We ran PBEsol on a (111) superlattice composed of the perovskites SrTiO$_{3}$ and LaScO$_{3}$ (2/2 cation-plane stacking, zero stress, P1 symmetry, pseudocubic a ≤ b ≤ c) (remark: the same calculation in r2SCAN+rVV10 missed its lab check; the cell is polar, so this may be a frozen ferroelectric's response; omits the quantum motion that keeps real SrTiO3 non-polar) and found that its soft phonon frequency for polarization along a is 146 cm⁻¹, its soft-mode frequency along the b axis is 147 cm⁻¹, its soft-mode frequency along the c axis is 151 cm⁻¹, its fraction of the a-axis ionic permittivity due to the soft mode is 0.29, its proportion of the ionic dielectric response along b arising from the soft phonon is 0.10 and its soft-mode fraction of the ionic dielectric constant along c is 0.17.
We ran r²SCAN on r²SCAN+rVV10 geometries on a surface O atom (bonded to H and Ga, and to Hf of the adsorbate; 1.0 Å below the adsorbate-free surface's top heavy atom) beside the adsorbed product of the step O-H* + Hf(NMe2)4 → O-Hf(NMe2)3* + HNMe2 on amorphous InGaZnO4 with 6.9 OH per nm² (coverage 0.86 per nm²) (remark: one small patch, and a learned potential made the glass; the surface is metastable, as it has a lower form; the product may have lower forms) and found that its ground-state Bader charge of O is -1.37 e and its Bader charge on O in the core-hole state, including the charge of the hole is -0.85 e.